DFT results

Crystal & Case & Theory & Remark & Result \\
\hline
hydroxylated (101) surface of α-cristobalite SiO$_{2}$, 4.9 OH nm⁻², all single silanols & reaction La-O-H* + HfCl4 → La-O-HfCl3* + HCl (next cycle's ligand exchange; following O-H* + LaCp3 → O-La(C5H5)2* + CpH and then O-La(C5H5)2* + H2O → O-La(C5H5)(OH)* + CpH and then O-La(C5H5)(OH)* + H2O → O-La(OH)2* + CpH; the grafted La is bonded to two O and two OH of the surface), A = 1.63 nm² per surface cell & transition-state theory on rev-vdW-DF2//r2SCAN+rVV10 & r2SCAN+rVV10 missed its lab check on barriers; a higher saddle may lie on the way; a lower path may exist; other bonds change too; the products lie above the transition state; the reference surface relaxed to a lower form & log10 k$_{ads}$→TS (k in s⁻¹) at 100 °C -8.9; log10 k$_{ads}$→TS (k in s⁻¹) at 200 °C -4.2; log10 k$_{ads}$→TS (k in s⁻¹) at 300 °C -1.1; log10 k$_{ads}$→TS (k in s⁻¹) at 400 °C 1.1 \\
Si(100)-(2×1):Cl with one Cl on each dimer atom & etch step (*Ge)SiCl3 + Cl(g) → *Ge• + SiCl4(g) (Cl• breaking the last Si-Ge back bond, from the Si side; once the site has reacted with 2 Cl2; Ge in place of three of the site's Si neighbours), surface area of 1.18 nm² per cell & transition-state theory on RPBE//r2SCAN+rVV10 & r2SCAN+rVV10 missed its lab check on barriers; a lower path may exist; includes the strain of a crowded layer; semilocal DFT tends to lower or remove radicals' barriers & log10 k$_{ads}$→TS (s⁻¹) at 25 °C, adsorbed state as reactant 5.3; log10 k$_{ads}$→TS (s⁻¹) at 250 °C, adsorbed state as reactant 8.5 \\